First-principles data

rSCAN run on AgF2H (P63/mmc) (remark: doubtful) finished: directional harmonic mean hole mass ⟨1/mh*⟩⁻¹ = 5.775 mₑ
PBEsol run on La2YTl3S3TeSe2 (P1) finished: directional harmonic mean hole mass ⟨1/mh*⟩⁻¹ = 0.367 mₑ, Hill shear modulus = 19.97 GPa, aggregate Young's modulus Y (VRH) = 51.23 GPa, highest Gamma-point phonon wavenumber of the calculated cell = 230.2 cm^-1, ΔE_mix vs. Cm La3Tl3S3TeSe2 and Cm Y3Tl3S3TeSe2 = 3.930 meV atom⁻¹, Hill-averaged Poisson ratio = 0.283
PBEsol run on MgZn5CdO7 (Cm) finished: directional harmonic mean hole mass ⟨1/mh*⟩⁻¹ = 0.448 mₑ, Hill shear modulus = 36.26 GPa, aggregate Young's modulus Y (VRH) = 99.75 GPa, highest Gamma-point phonon wavenumber of the calculated cell = 576.9 cm^-1, ΔE_mix vs. Imm2 MgZn6O7 and Imm2 MgCd6O7 = 6.797 meV atom⁻¹, Hill-averaged Poisson ratio = 0.376
TASK run on Li2ThGeS4 (P2/m) finished: directional harmonic mean hole mass ⟨1/mh*⟩⁻¹ = 0.419 mₑ
r2SCAN run on BaIn2PbO6 (R-3) (remark: doubtful) finished: directional harmonic mean hole mass ⟨1/mh*⟩⁻¹ = 2.138 mₑ
r2SCAN+rVV10 run on InFeBr6 (P-1) finished: directional harmonic mean hole mass ⟨1/mh*⟩⁻¹ = 0.746 mₑ
vdW-DF-cx run on Ba2Sn3O8 (C2/m) finished: directional harmonic mean hole mass ⟨1/mh*⟩⁻¹ = 2.135 mₑ
r2SCAN run on ordered SrTi0.5Zr0.5O3 (C2/m) (remark: doubtful) finished: directional harmonic mean hole mass ⟨1/mh*⟩⁻¹ = 1.946 mₑ
r2SCAN+D3(BJ) run on Zn3HgS2Se2 (C2) finished: directional harmonic mean hole mass ⟨1/mh*⟩⁻¹ = 0.286 mₑ, ΔE_mix vs. I-42d Hg2SSe and I-42d Zn2SSe = 8.157 meV atom⁻¹
SOGGA run on ordered AlSiAs0.25P0.75 (Cm) finished: directional harmonic mean hole mass ⟨1/mh*⟩⁻¹ = 0.270 mₑ
r2SCAN run on Cs2CaMnBr6 (P-3m1) (remark: doubtful) finished: directional harmonic mean hole mass ⟨1/mh*⟩⁻¹ = 2.214 mₑ
PBEsol run on ordered Cs0.5Rb0.5NaSe (P4mm) finished: directional harmonic mean hole mass ⟨1/mh*⟩⁻¹ = 1.053 mₑ, Hill shear modulus = 10.19 GPa, aggregate Young's modulus Y (VRH) = 26.21 GPa, C11 = 37.68 GPa, C12 = 7.32 GPa
PBEsol run on Mg2AlNbO6 (I4/m) (remark: doubtful) finished: directional harmonic mean hole mass ⟨1/mh*⟩⁻¹ = 0.958 mₑ
mBJ run on LaLuCu2O2S2 (P4mm) finished: directional harmonic mean hole mass ⟨1/mh*⟩⁻¹ = 1.310 mₑ
PBEsol run on ScAgS2 (C2) finished: directional harmonic mean hole mass ⟨1/mh*⟩⁻¹ = 0.601 mₑ, Hill shear modulus = 24.54 GPa, aggregate Young's modulus Y (VRH) = 66.07 GPa, Hill-averaged Poisson ratio = 0.346, polycrystalline P-wave velocity = 4.676 km/s
GAM run on Sr2HfPtO6 (C2/m) (remark: doubtful) finished: directional harmonic mean hole mass ⟨1/mh*⟩⁻¹ = 3.705 mₑ